Q: What does rev-vdW-DF2 give for the Cp loss from adsorbed molybdenocene dihydride, MoH2Cp2* → MoH2(Cp)* + (Cp)*, on H-precovered Mo(110) (4.6 H per nm²) (surface cell area 1.75 nm²) (remark: this method missed its lab check on clean surfaces' barriers; an adsorbate's ring lies on the surface, and has nearly left its metal)?
A: The activation energy from the adsorbed reactant is 0.26 eV.

Q: What does optB88-vdW//rev-vdW-DF2 give for the reaction Ir(C2H4)2(acac)* → Ir(C2H4)(acac)* + C2H4* on Ir(111) precovered with 15.5 Zn per nm² (1.61 nm² cell, acac: acetylacetonate) (remark: the same calculation in rev-vdW-DF2 missed its lab check on clean surfaces' barriers)?
A: The activation energy from the adsorbed reactant is 0.83 eV and the Ea,app (from the gas-phase reactant) is -0.24 eV.

Q: What does optB88-vdW//rev-vdW-DF2 give for the reaction Rh(MeCp)(chd)* → Rh(cyclo[CH2CHCHCHCHCH])(MeCp)* + H* on Rh(211) precovered with 7.9 NH per nm² (1.78 nm² cell, chd: 1,3-cyclohexadiene) (remark: the same calculation in rev-vdW-DF2 missed its lab check on clean surfaces' barriers; the barrier may be too low, as DFT didn't follow the whole path)?
A: The activation energy from the adsorbed reactant is 2.10 eV and the Ea,app (from the gas-phase reactant) is 0.88 eV.

Task: estimate the rev-vdW-DF2 result for the reaction Ru(PhEt)(chd)* → Ru(chd)* + PhEt* on Ru(0001) precovered with 3.8 NH per nm² (1.59 nm² cell, PhEt: ethylbenzene, chd: 1,3-cyclohexadiene) (remark: this method missed its lab check on clean surfaces' barriers).
Answer: activation energy from the adsorbed reactant 1.15 eV